{"compound": "the reaction Al(CH3)3* → Al(CH3)2* + CH3* on Ru(10-15) precovered with 7.4 CH3 per nm²", "system": "1.35 nm² cell", "method": "optB88-vdW//rev-vdW-DF2", "remark": "the same calculation in rev-vdW-DF2 missed its lab check on clean surfaces' barriers; a bond is so stretched that an adsorbate may be little more than its pieces; the layer rearranges into a higher form than its reference, and a lower one may exist; an adsorbed state may be short-lived", "activation barrier relative to the adsorbed reactant [eV]": 0.12}
{"compound": "amorphous oxide with a metal composition of In:Ga:Zn = 1:2:1", "system": "H atom (of a hydroxyl; nearest O at 0.989 and 1.75 Å; its O has Zn at 2.02 Å (which has 4 O), In at 2.22 Å (6 O), In at 2.28 Å (6 O)) at interstitial H (charge -1; as a hydroxyl; nearest metals Zn at 2.3 Å, Ga at 2.6 Å, In at 2.7 Å, In at 2.7 Å and In at 2.8 Å)", "method": "r²SCAN", "remark": "such values missed their lab check, which had only other elements; a learned potential made the glass; metals trap two of the electrons, and in HSE06 such forms are almost never as stable as charge +1; includes a lasting rearrangement of the glass", "quadrupolar coupling C_Q(²H) [MHz]": 0.219, "quadrupolar asymmetry parameter η_Q": 0.06}
{"compound": "amorphous oxide with a metal composition of In:Ga:Zn = 1:4:1", "system": "O atom (neighbours Ga at 1.84 Å (which has 4 O), Ga at 1.86 Å (4 O), Ga at 2.05 Å (5 O), In at 2.50 Å (7 O)), quenched structure 5, no defects, broadening of 1 eV, energy axis shifted so the ZnO peak matches experiment", "method": "r²SCAN with half a core hole", "remark": "such values missed their lab check; a learned potential made the glass", "oxygen K-edge photoabsorption onset (defined by σ reaching 0.25 Mb) [eV]": 533.57, "centroid energy of the O K-edge absorption spectrum between 528 and 548 eV [eV]": 539.23, "position of the 1st of 2 absorption peaks at the O K edge [eV]": 535.5, "E_peak (O K-edge XAS, 2nd of 2 peaks) [eV]": 540.1}
{"compound": "subsurface interstitial O under the Si-terminated MnP-type RhSi(011) surface", "system": "axes b < a < c, the most weakly bound atom of an adsorbed layer of 10.1 O atoms/nm² (8 per cell), with the others left on the surface, most stable site up to 2.15 Å deep", "method": "rev-vdW-DF2", "remark": "the layer reconstructs the surface, and other reconstructions may be lower; a whole plane shifted sideways, so it may depend on the slab's size; metastable, as a structure with a displaced host atom lies lower", "max. host atom displacement (combined effect of all O in the cell) [Å]": 2.12, "energy cost of the host-lattice distortion caused by all O atoms in the cell together [eV]": 9.32}
{"compound": "unmodified platinum (111)", "system": "ordered monolayer of the phosphonic acid C8H19O3P (R-PO(OH)2 → RPO3* + H2, R = octyl), areal density 5 nm⁻², 1-molecule supercell", "method": "r²SCAN+rVV10 on rev-vdW-DF2 geometries", "remark": "not checked against measurements", "SAM formation energy per molecule vs the unfunctionalized surface and gas-phase precursor (negative if exothermic) [eV]": -0.63, "work function Φ of the uncoated substrate [eV]": 5.84}
{"compound": "amorphous InGaO_x (In/Ga = 1/5)", "system": "H atom (of a hydroxyl; nearest O at 1.013 and 1.61 Å; its O has Ga at 1.88 Å (which has 3 O), Ga at 1.90 Å (4 O)) at an O vacancy holding two H (charge +2; as one H on metal and a hydroxyl; the missing O was bonded to 1 In and 2 Ga; nearest metals Ga at 1.8 Å, Ga at 1.9 Å, In at 2.5 Å, Ga at 3.2 Å and Ga at 3.6 Å)", "method": "HSE06 on r²SCAN geometries", "remark": "such values missed their lab check, which had only other elements; a learned potential made the glass", "quadrupolar coupling C_Q(²H) [MHz]": 0.166, "quadrupolar asymmetry parameter η_Q": 0.16}
{"compound": "α-cristobalite SiO2(101) with a single-silanol density of 4.9 nm⁻²", "system": "band of the twist of CH2 bonded to C and N (mixed with the rock of CH3 bonded to C; one mode per cell) at the reacting site after the step O-SiMe3* + SiH2(NEt2)2 → O-SiH2(NEt2)* + SiMe3(NEt2) (earlier: SiMe3(NMe2) binds at O-H and loses NMe2 as HNMe2), simulation cell of 1.6 nm²", "method": "r²SCAN+rVV10", "remark": "not checked against measurements; the product may have lower forms", "IR band intensity per simulation cell (electric field along the surface normal) [km/mol]": 1.0}
{"compound": "diamond cubic silicon", "space_group": "Fd-3m, cubic", "system": "defect pair of a substitutional gold atom and a substitutional antimony atom, charge 0, spin 1, about C3v symmetry, nucleus: Au with 3 Si at 2.39 to 2.40 Å and 1 Sb at 2.62 Å, part of the defect and with the most spin", "method": "HSE", "remark": "the ground state is unsure", "Voronoi spin population of the atom [electrons]": 0.366, "spin-up minus spin-down s occupation in the atom's PAW sphere [electrons]": -0.008, "p-projected spin magnetization within the atom's PAW sphere [electrons]": 0.178, "N_d↑ − N_d↓ in the atom's PAW sphere [electrons]": 0.070}
{"compound": "unmodified rhodium (111)", "system": "ordered monolayer of the carboxylic acid C7H6O2 (R-COOH → RCOO* + ½ H2, R = phenyl), areal density 4.6 nm⁻², 2-molecule supercell", "method": "optB88-vdW on rev-vdW-DF2 geometries", "remark": "not checked against measurements; noisy by about 0.05 eV", "work function Φ of the uncoated substrate [eV]": 5.45}
{"compound": "the reaction HfHCpCl2* → HfHCl2* + (Cp)* on Hf/N-terminated HfN(100)", "method": "rev-vdW-DF2", "remark": "this method puts whole depositions too far uphill", "ΔE_rxn (species adsorbed separately) [eV]": 0.75}
{"compound": "Ir(111) surface step CH3CH(CH3)OH(a) → CH3CH(CH2)OH(a) + H(a) (1.9 MeCp/nm² preadsorbed)", "system": "A = 1.61 nm²", "method": "r²SCAN+rVV10//rev-vdW-DF2", "remark": "the same calculation in rev-vdW-DF2 missed its lab check on clean surfaces' barriers; any barrier to entering the layer is left out", "apparent activation energy relative to the gas-phase reactant [eV]": -0.12}
{"compound": "m-zirconium dioxide", "system": "defect pair of zirconium-site aluminum and zirconium-site tantalum, charge +1, spin 1/2, about C1 symmetry, nucleus: Al with 6 O at 1.85 to 2.07 Å, part of the defect, 2.07 Å from the atom with the most spin", "method": "r²SCAN on HSE06 geometries", "remark": "a lower, rearranged state exists", "Voronoi spin population of the atom [electrons]": -0.008}
{"compound": "V_Si near the SiO2/Si0.75Ge0.25(110) interface (Si0.75Ge0.25 pseudomorphic to Si)", "system": "in the Si0.75Ge0.25, 2.9 Å away from interface 1, site bonded to 2 germanium and 2 silicon atoms", "method": "HISS", "remark": "one site in one model; includes a wider rearrangement of the stack; its rebonding leaves an atom further out short of a bond; not converged with the cell's size; the same calculation in HSE06 missed its lab check", "(+1/0) charge transition level above the VBM of Si0.75Ge0.25 [eV]": 0.02, "(0/-2) charge transition level above the VBM of Si0.75Ge0.25 [eV]": 1.03}
{"compound": "borosilicate glass (BSG) with 4 B atoms per 15 Si atoms (Si30B8O72 cell)", "system": "reaction B-O + H2 → B-H + H-O of one molecule with one B-O bond, at a representative 1.36 Å B–O bond, attacked B coordinated by 3 O, leaving O by 1 B and 1 Si, B–O–Si angle 125°", "method": "transition-state theory on r²SCAN+rVV10", "remark": "not checked against measurements; the glass is a bond-switching model; the attacked bond doesn't fully break; no tunnelling or back reaction", "decadic logarithm of the kinetic prefactor in s⁻¹ with the zero-point vibrational term at 25 °C": 8.5, "log10 of the reaction rate constant k in s⁻¹ at 400 °C, starting from the molecular precursor state beside the bond": -7.5, "log₁₀ k_eff (effective rate per bond in s⁻¹, equilibrium with 1 bar gas, 400 °C)": -9.6, "decadic logarithm of the kinetic prefactor in s⁻¹ with the zero-point vibrational term at 400 °C": 8.7, "log10 of the reaction rate constant k in s⁻¹ at 900 °C, starting from the molecular precursor state beside the bond": -0.7, "log₁₀ k_eff (effective rate per bond in s⁻¹, equilibrium with 1 bar gas, 900 °C)": -2.8}
{"compound": "3-atom Al cluster on β-Si3N4(10-10) with 4.5 NH2 and 4.5 NH per nm²", "system": "prior to any reaction with the substrate", "method": "rev-vdW-DF2", "remark": "the same calculation in r2SCAN+rVV10 missed its lab check; an atom lies within the surface; the flat form isn't level", "relative energy of the upright or heaped isomer with respect to the flat-lying isomer [eV]": 0.14}
{"compound": "α-TeO2", "space_group": "P41212", "system": "Pd on Te's site", "method": "r²SCAN", "remark": "the spin is unsure", "number of unpaired electrons in the -3 charge state": 1, "number of unpaired electrons in the -4 charge state": 0.0}
{"compound": "tantalum mononitride", "space_group": "P-62m, hexagonal", "system": "vacancy-mediated yttrium diffusion, Ta-site substitutional–vacancy pair, vacancy also on the Ta site", "method": "PBEsol on r²SCAN geometries", "remark": "not checked against measurements; activation energies built on it missed their lab check", "activation energy for migration within the (001) plane [eV]": 3.66, "upper bound on the 3D migration barrier [eV]": 4.19, "energy of the highest solute–vacancy exchange transition state above the lowest-energy solute–vacancy pair [eV]": 1.91}
{"compound": "beta-Ga2O3", "space_group": "C2/m", "system": "Au on Ga's site, charge -1, spin 1/2, on the Ga site with 6 O at a mean 2.00 Å, about C1 symmetry, nucleus: Ga with 4 O at 1.80 to 1.86 Å, 3.38 Å from the atom with the most spin", "method": "PBEsol on HSE06 geometries", "nuclear quadrupole coupling constant (NQCC) of gallium-69 [MHz]": 20.9, "Voronoi spin population of the atom [electrons]": 0.005}
{"compound": "cuprite (copper(I) oxide)", "system": "hydrogen interstitial, μ_tot(q = +1) = 0 μB, μ_tot(q = 0) = 1 μB, q = 0 in a metastable atomic configuration", "method": "r²SCAN", "remark": "such values missed their lab check", "Franck–Condon energy E_FC in final charge state +1, from the ground-state geometry of initial charge state 0 [eV]": 0.42}
{"compound": "ordered Ga0.25Al0.75P", "space_group": "P-43m, cubic", "system": "gallium-site calcium, alloy with an ordered atomic arrangement", "method": "HSE", "distance between Ca and its nearest neighbor P in the 0 charge state [Å]": 2.68, "off-centre displacement of the Ca atom at charge 0 [Å]": 0.26, "distance between Ca and its nearest neighbor P in the -1 charge state [Å]": 2.66, "off-centre displacement of the Ca atom at charge -1 [Å]": 0.03}
{"compound": "amorphous In-Zn oxide (In:Zn = 1:5)", "system": "O atom (bonded to 4 Zn at 1.88 to 2.02 Å) (the higher in coupling of 2 such), defect-free, quenched sample 6", "method": "r²SCAN", "remark": "such values missed their lab check; a learned potential made the glass", "¹⁷O QCC (C_Q) [MHz]": 1.37, "quadrupolar asymmetry parameter η_Q": 0.45}
{"compound": "HfO2", "space_group": "Pca21", "system": "Ti on Hf's site, charge +2, spin 1, about C1 symmetry", "method": "PBEsol on HSE06 geometries", "remark": "a lower, rearranged state exists; the electron may be partly the host's own", "total net spin on hafnium atoms [electrons]": -0.04, "total net spin on oxygen atoms [electrons]": 2.08, "total net spin on titanium atoms [electrons]": -0.04}
{"compound": "Cl2 on the fluorinated (111) surface of bixbyite Y2O3 carrying 3.1 bridging F atoms per nm²", "system": "coverage 0.52 per nm², reacted: split into Cl (on Y) and Cl (on O), 1 Cl-Cl bond opened", "method": "r²SCAN+rVV10", "remark": "not checked against measurements; other products may be lower", "adsorption energy with surface reaction, referenced to the gas-phase molecule (exothermic negative) [eV]": -2.19}
{"compound": "diamond (Fd-3m) with 3.12% of the C atoms replaced by N (5.5×10²¹ cm⁻³)", "system": "ordered neutral dopants, r2SCAN lattice parameters of the pristine host, site symmetry 3m, spin-orbit coupling neglected", "method": "r²SCAN", "remark": "not checked against measurements", "proportion of the CBM wavefunction residing on N [%]": 9.8, "CBM exchange splitting ΔE_ex (minority − majority) [eV]": -0.529}
{"compound": "oxygen-vacancy–hydrogen complex near the interface of m-HfO2(001) grown on a-SiO2", "system": "1.5 Å from interface 1 in m-HfO2", "method": "TASK", "remark": "one site in one model; a metastable level in HSE06; the defect moves or rebonds away from this site; includes a wider rearrangement of the stack; the same calculation in HSE06 missed its lab check", "height of the 0/-1 charge-state transition level above the valence band maximum of monoclinic HfO2 [eV]": 3.98}
{"compound": "wurtzite zinc(II) oxide", "system": "zinc-site potassium, q = -1, defect density 1×10²⁰ cm⁻³, without phonon-carrier scattering, orientational average", "method": "r²SCAN + T-matrix and Boltzmann transport", "remark": "this method missed its lab check on dopants that give free carriers; the defect's scattering is probably a little low", "lattice thermal conductivity κ_L at 200 K [W/(m K)]": 43.9, "lattice thermal conductivity κ_L at 400 K [W/(m K)]": 23.1, "lattice thermal conductivity κ_L at 600 K [W/(m K)]": 15.4}
{"compound": "TaCl5 adsorbate on Al-terminated Al3Ta(110) bearing 7.2 Cl atoms nm⁻²", "system": "A = 1.4 nm²", "method": "optB88-vdW//rev-vdW-DF2", "remark": "the same calculation in rev-vdW-DF2 missed its lab check on clean surfaces; the surface itself rearranges; the layer rearranges into a lower form than its reference; may include a further rebuilding of the surface", "adsorption energy (negative values indicate binding) [eV]": -0.86}
{"compound": "wurtzite AlN", "space_group": "P63mc", "system": "C on N's site next to a vacancy of Al, net spin 0 μB at charge 0 and 1 μB at charge -1, in a metastable form at charge 0", "method": "HSE", "remark": "one charge is never the lowest (negative U); the same atoms are lower as another defect; a lower electronic state was found; such values missed their lab check", "PL band width W(0 K) for electron capture by the 0 state [eV]": 0.41}
{"compound": "amorphous oxide with a metal composition of In:Ga:Zn = 5:1:6", "system": "O atom (bonded to 1 In and 3 Zn; 3.03 Å from the defect) at an O vacancy holding two H (charge 0; as two H on metals; the missing O was bonded to 4 Zn; nearest metals Zn at 1.9 Å, Zn at 1.9 Å, Zn at 1.9 Å, Zn at 2.2 Å and Ga at 3.5 Å)", "method": "r²SCAN", "remark": "not checked against measurements; a learned potential made the glass; with the core hole its sign may differ", "initial-state contribution to the O 1s binding energy shift from the average over O atoms in the defect-free film [eV]": 0.10, "initial-state O 1s core-level shift (CLS) from the same atom's binding energy in the pristine structure [eV]": -0.11}
{"compound": "amorphous GaZnO_x (Ga/Zn = 1/1)", "system": "Ga atom (bonded to 4 O; 3.77 Å from the defect) at an O vacancy (charge 0; the missing O was bonded to 2 Ga and 1 Zn; nearest metals Ga at 1.5 Å, Ga at 1.7 Å, Zn at 2.5 Å, Ga at 3.5 Å and Ga at 3.8 Å)", "method": "r²SCAN", "remark": "not checked against measurements; a learned potential made the glass; with the core hole its sign may differ", "initial-state contribution to the Ga 1s binding energy shift from the average over Ga atoms in the defect-free film [eV]": 0.24, "initial-state Ga 1s core-level shift (CLS) from the same atom's binding energy in the pristine structure [eV]": 0.14}
{"compound": "amorphous InGaO_x (In/Ga = 2/1)", "system": "O atom (bonded to 2 In and 1 Ga; to 3 In and 1 Ga without the defect; 2.52 Å from the defect) at an O vacancy (charge +2; the missing O was bonded to 3 In; nearest metals In at 2.3 Å, In at 2.6 Å, Ga at 2.9 Å, In at 3.3 Å and Ga at 3.4 Å)", "method": "HSE06 on r²SCAN geometries", "remark": "such values missed their lab check; a learned potential made the glass", "¹⁷O QCC (C_Q) [MHz]": 5.58}
{"compound": "an extra Bi atom in porous organosilicate glass (SiCOH) with two methyl groups to three Si", "system": "charge 0, mean over cells' lowest sites", "method": "r²SCAN", "remark": "this method missed its lab check; the glass is a bond-switching model", "nearest-neighbour distance from Bi [Å]": 3.41}